Simulation summary

Crystal  Case  Functional  Remark  C 1s BE (vs. E_vac of the adsorbate-free surface, one-point calibration to experiment) [eV]
dried a-SiO2 slab with a free OH coverage of 1.4 nm⁻² and strained Si exposed at the surface  C atom (bonded to 3 H and N; one of 6 alike) of intact adsorbed SiH(NMe2)3, coverage 0.69 × 10¹⁴ cm⁻²  HSE06 ΔSCF on r2SCAN+rVV10 geometries  its lab check passed, but had no case like this; one small patch, and a learned potential made the glass; the surface is metastable, as it has a lower form; at best metastable, as a reacted form is lower  292.08
clean m-HfO2(-111)  C atom (bonded to 2 O and C, and to O of the surface) of intact adsorbed EtCOOH, coverage 0.76 × 10¹⁴ cm⁻²  r2SCAN ΔSCF on r2SCAN+rVV10 geometries  its lab check passed, but had no case like this; at best metastable, as a reacted form is lower; a bond of the surface opens  294.27